{"compound": "t-Hf0.5Zr0.5O2 (100) slab in vacuum (P42/nmc, 8 cation layers)", "system": "3.6 × 3.6 × 5.2 Å cell setting, Hf/Zr ordered in alternate layers, 1 O removed per 37 Å² of each surface and 2 F added per atom removed", "method": "r2SCAN+rVV10", "remark": "not checked against measurements; it may have no barrier to the lower form; only metastable", "surface energy γ (mean of both faces, relative to the crystal and free HF and H2O at 0 K) [J/m²]": 0.5, "relative energy (references: monoclinic P21/c bulk, free HF and free H2O, 0 K) [meV per cation]": 239.9, "E_rel with respect to the lowest minimum located for this film [meV per cation]": 3, "size of the vacuum-level shift from one face to the other [eV]": 0.00}
{"compound": "freestanding ZrO2 membrane with (-111) faces and 5 cation layers, derived from the monoclinic P21/c polymorph", "system": "2 substitutional (NH)_O per 44 Å² of each surface", "method": "LDA on r2SCAN+rVV10 geometries", "remark": "not checked against measurements", "surface energy γ (mean of both faces, relative to the crystal and free NH3 and H2O at 0 K) [J/m²]": 2.0, "relative energy (references: monoclinic P21/c bulk, free NH3 and free H2O, 0 K) [meV per cation]": 540.6, "surface functionalization energy per O replaced by NH (from the bare film, reactant NH3, byproduct H2O, negative if downhill) [eV]": 0.911}
{"compound": "Pca2_1 HfO2 (001) slab in vacuum (6 cation layers)", "system": "c-axis polarization, 1×2 surface periodicity, positive face gaining and negative face losing 1 O²⁻ per 52 Å²", "method": "HSE06 on r2SCAN+rVV10 geometries", "remark": "not checked against measurements", "surface energy γ (mean of both faces) [J/m²]": 1.9, "total energy relative to the bulk m-phase (P21/c) [meV per cation]": 581.8, "energy of the parent bulk crystal relative to the bulk monoclinic (P21/c) phase [meV per cation]": 72.4, "vacuum level of the positively polarized surface relative to the negatively polarized surface [eV]": -0.49}